r2SCAN run on Ba2MgIn3 [Cm] finished: London penetration depth without defects in r2SCAN, with any correction for spin-orbit coupling = 87 nm, coherence length without defects in r2SCAN, with any correction for spin-orbit coupling = 3849 nm, product of λ and the phonons' mean square energy = 51.8 meV², logarithmic mean energy of the phonons that couple in r2SCAN, with any correction for spin-orbit coupling = 9.3 meV